1. Zn₃AuLa₂Ge₄ (P4̄m2): r2SCAN plasma frequency ω_p 4.52 eV, v_F,rms 9.12 ×10⁵ m/s, resistivity–mean free path product (ρλ) 24.5 ×10⁻¹⁶ Ω m², ħω_p,min 1.79 eV, maximum plasma frequency 5.39 eV, ρλ along the most favorable axis 18.0 ×10⁻¹⁶ Ω m²
2. CuZr₂As₄ (P4̄m2): r2SCAN imaginary part of the interband dielectric function at 0.5 eV 20, imaginary part of the interband dielectric function at 0.75 eV 23, imaginary part of the interband dielectric function at 1 eV 30, imaginary part of the interband dielectric function at 1.25 eV 29, imaginary part of the interband dielectric function at 1.5 eV 29, imaginary part of the interband dielectric function at 2 eV 20
3. Cs2PdSeS (Imm2): HSE06 theoretical smallest direct gap 2.51 eV, theoretical band gap in the presence of spin-orbit coupling 2.01 eV
4. Ag₃F (P2₁/m): r2SCAN bare Drude plasma energy 4.80 eV, smallest principal value of unscreened ħω_p 3.19 eV, lowest plasmon energy 2.59 eV, threshold photon energy ħω_ib for interband absorption 2.61 eV, photon-energy span of the clear window above the plasmon 0.02 eV, plasmonic quality factor −ε_1/ε_2 at 633 nm 0.54
5. KSi₂N₃ (Cmc2₁): r2SCAN B_0 200 GPa
6. AsSBr (P2₁/c): r2SCAN+rVV10 shifted to the HSE06 gap absorption threshold for vertical transitions at α = 1 μm⁻¹ 2.99 eV, theoretical E_onset − E_g 0.22 eV, absorption threshold for vertical transitions at α = 10 μm⁻¹ 3.59 eV, α at 589 nm (direct transitions only) 0.00 per μm, maximum theoretical PV efficiency for a 0.5-micrometer-thick absorber (direct absorption only) 4.4 %
7. BaRbAsSe₄ (P2₁/m): r2SCAN+rVV10 splitting of the top two valence bands 0.14 eV
8. IrCu₃Cs₂F₁₂ (R3̄m): r2SCAN effective mass of holes in the a–b plane 20 m₀, hole mass parallel to the c-axis 4.7 m₀
9. La3Y2ScTe6 (C2/m): r2SCAN+rVV10 imaginary part of the interband dielectric function at 0.5 eV 16, imaginary part of the interband dielectric function at 0.75 eV 5.7, imaginary part of the interband dielectric function at 1 eV 3.6, imaginary part of the interband dielectric function at 1.25 eV 3.1, imaginary part of the interband dielectric function at 1.5 eV 3.2, imaginary part of the interband dielectric function at 2 eV 3.3
10. Y2PSe (R-3m): r2SCAN V/N 23 A^3/atom
11. GaAg₃Sr (I4mm): r2SCAN bare Drude plasma energy 5.42 eV, smallest principal value of unscreened ħω_p 5.23 eV, lowest plasmon energy 3.90 eV, photon-energy span of the clear window above the plasmon 0.00 eV, plasmonic quality factor −ε_1/ε_2 at 633 nm 1.1, solar absorptance at zero transmittance 25 %
12. Ca2YbNbO6 (Pc): r2SCAN magnetic moment at the Yb site 0.93 μB
13. CuZrSc₄ (P4/mmm): r2SCAN mean atoms-in-molecules (AIM) charge on Sc 0.92 e, mean atoms-in-molecules (AIM) charge on Zr -1.56 e, mean atoms-in-molecules (AIM) charge on Cu -2.14 e
14. PrSO₅H (P2₁/c): r2SCAN elastic constant C46 16.8 GPa
15. Rb3NaBr4 (Cmmm): HSE06 theoretical smallest direct gap 5.32 eV, theoretical band gap in the presence of spin-orbit coupling 5.15 eV, theoretical minimum direct band gap with spin-orbit coupling 5.15 eV
16. GaNbHfC (P3̄m1): r2SCAN Nb–C nearest-neighbor distance 2.20 Å, Hf–C nearest-neighbor distance 2.25 Å, Nb–Ga nearest-neighbor distance 2.85 Å
17. GdBrF₂ (R3̄m): r2SCAN+rVV10 shifted to the HSE06 gap absorption threshold for vertical transitions at α = 1 μm⁻¹ 6.11 eV, theoretical E_onset − E_g 0.02 eV, absorption threshold for vertical transitions at α = 10 μm⁻¹ 6.37 eV, α at 589 nm (direct transitions only) 0.00 per μm, maximum theoretical PV efficiency for a 0.5-micrometer-thick absorber (direct absorption only) 0.0 %
18. Ho₂NdK₃S₆ (C2/m): HSE06 (remark: 4f levels left out) theoretical smallest direct gap 3.59 eV
19. Pb₂BrCl₃ (P3m1): r2SCAN+rVV10 mean Bader atomic volume of lead 24.9 Å^3, mean Bader atomic volume of bromine 39.2 Å^3, mean Bader atomic volume of chlorine 33.0 Å^3
20. K2VS3 (P-1): r2SCAN+rVV10 convex hull distance ΔE_hull 2 meV/atom, cohesion energy 4.05 eV atom⁻¹, crystallographic density D_x 2.33 g/cm3
21. Al₂La₅Ge₂ (Cmce): r2SCAN real dielectric function ε_1(633 nm) 2.0, imaginary permittivity ε″ at 633 nm 17
22. InSr₅S₆ (C2/m): r2SCAN+rVV10 shifted to the HSE06 gap refractive index at 589 nm at 38° to the c axis 2.40, principal refractive index at 589 nm (19° from a) 2.43, refractive index along the b axis at 589 nm 2.47
23. VZnP₂O₇ (P1̄): r2SCAN+U shifted to the HSE06 gap absorption threshold for vertical transitions at α = 1 μm⁻¹ 4.68 eV, theoretical E_onset − E_g 1.70 eV, absorption threshold for vertical transitions at α = 10 μm⁻¹ 7.60 eV, α at 589 nm (direct transitions only) 0.00 per μm, maximum theoretical PV efficiency for a 0.5-micrometer-thick absorber (direct absorption only) 0.7 %
24. HgAg₃Na₃Cl₈ (R3̄m): r2SCAN mean atoms-in-molecules (AIM) charge on Na 0.88 e, mean atoms-in-molecules (AIM) charge on Ag 0.63 e, mean atoms-in-molecules (AIM) charge on Hg 0.93 e, mean atoms-in-molecules (AIM) charge on Cl -0.68 e